Calculated properties

r2SCAN gives interstitial B at the metastable form of the coincidence interface of RuAl(110) with O-terminated α-quartz SiO2(0001) (one impurity atom per 1.26 nm², near-coincidence match of 10:6 surface cells, in-plane rotation 0°, misfit accommodated by straining SiO₂ 1.1% and -1%) (remark: not checked against measurements; an idealized interface, with no sites tried inside the SiO2; the partner has distorted; the clean interface may be only metastable; it's nearly two separate defects in one place; may depend strongly on the coverage; may not be fully relaxed; the host has moments that may be an artifact; the interface was relaxed in a higher electronic state) a segregation energy from an interstitial site in bulk RuAl (negative if bound) (most stable site) of -2.14 eV.